DFT results

formula & symmetry & case & measured & theory & remark & result \\
\hline
V4S9Br4 & P4/nmm & - & - & r2SCAN+rVV10 & - & density 3.22 g/cm³; energy above competing phases -17 meV/atom; cohesive energy 4.03 eV/atom \\
hexagonal GdHTe & P$\bar{6}$m2 & - & - & DFT-r2SCAN & - & net magnetic moment 0.00 μB per atom \\
tetragonal Fe$_{7}$ZnC & I$\bar{4}$m2 & double counting: fixed, kelvin: 600 & - & PBEsol+DMFT at 600 K with a fixed double counting, paramagnetic & - & paramagnet's gap by DMFT 0.0 eV; paramagnet's largest lasting local moment along one axis by DMFT 2.4 μB; largest instantaneous local moment along one axis by DMFT 2.71 μB \\
hexagonal MoTe & P6$_{3}$/m & - & - & r2SCAN+rVV10 & - & volume 27.2 Å³ per atom \\
trigonal K$_{3}$OsTa$_{2}$O$_{9}$ & P$\bar{3}$m1 & - & - & DFT-HSE06 & - & band gap by HSE06 1.65 eV \\
trigonal KBaLaI$_{6}$ & P$\bar{3}$1c & - & - & DFT-r2SCAN & - & formation energy -1.84 eV per atom \\
hexagonal VWN$_{2}$ & P6$_{3}$/mmc & nonmagnetic calculation & - & DFT-r2SCAN & - & bulk modulus 365 GPa \\
PrFe2B6 & Pmma & - & - & DFT-PBE & 4f moments left out & largest atomic moment 1.18 μB; magnetisation 0.00 T; size of the spin polarisation at Fermi level 0.0 %; lead of parallel spins over the best other order -27 meV per magnetic atom \\
monoclinic La$_{2}$IrSi$_{2}$ & Cc & - & - & DFT-PBE & - & net magnetic moment 0.00 μB per atom \\
orthorhombic CaP$_{2}$N$_{4}$ & Ama2 & - & - & DFT-r2SCAN & - & shear modulus 99 GPa; Young's modulus 244 GPa \\
rhombohedral V$_{8}$AlSn & R$\bar{3}$m & - & - & DFT-PBE & - & net magnetic moment 0.00 μB per atom \\
spinel Li$_{2}$ZnCl$_{4}$ & - & - & - & DFT-r2SCAN & - & density 2.67 g/cm³; energy above competing phases -4 meV/atom; cohesive energy 3.18 eV/atom \\
orthorhombic YbCrO$_{3}$ & Pnma & - & ordered moment = 2.8 μB (orthorhombic perovskite, for Cr, neutron diffraction) & r2SCAN+U & - & largest atomic moment 2.33 μB; magnetisation 0.00 T; lead of parallel spins over the best other order -33 meV per magnetic atom \\
hexagonal LiYSi & P6$_{3}$/mmc & - & - & DFT-r2SCAN & - & computed band gap 0.00 eV \\
triclinic RbSbAsF$_{7}$ & P$\bar{1}$ & - & - & r2SCAN+D3 & - & formation energy -2.55 eV per atom \\
tetragonal CsVF$_{4}$ & P4/mmm & - & - & r2SCAN+U & - & formation energy -3.21 eV per atom \\
Mg2SiS4 & I-4 & - & - & DFT-r2SCAN & - & density 2.18 g/cm³; energy above competing phases 94 meV/atom; cohesive energy 4.08 eV/atom \\
orthorhombic RbHgScF$_{6}$ & Amm2 & - & - & DFT-HSE06 & - & computed band gap 4.53 eV \\
cubic CsCr$_{2}$Cl$_{6}$ & Fd$\bar{3}$m & - & - & DFT-PBE & - & largest atomic moment 3.08 μB; magnetisation 0.32 T; size of the spin polarisation at Fermi level 100 %; lead of parallel spins over the best other order 22 meV per magnetic atom \\
tetragonal NbOS & P4/nmm & - & - & r2SCAN+rVV10 & - & net magnetic moment 0.00 μB per atom \\
orthorhombic Sc$_{3}$Ru$_{2}$Si$_{3}$ & Cmcm & - & - & DFT-PBE & - & volume 17.0 Å³ per atom \\
K2S2O7 & Cm & - & K2S2O7 (monoclinic, C2/c): density = 2.512 g/cm³ & DFT-PBE & - & density 2.05 g/cm³; energy above competing phases 50 meV/atom; cohesive energy 4.31 eV/atom \\
Br$_4$CrMn & #43 & - & - & r2SCAN+U+rVV10 & - & computed least direct gap 1.35 eV \\
orthorhombic Rb$_{3}$AuGe$_{4}$ & Pmmn & - & - & DFT-PBE & - & net magnetic moment 0.00 μB per atom \\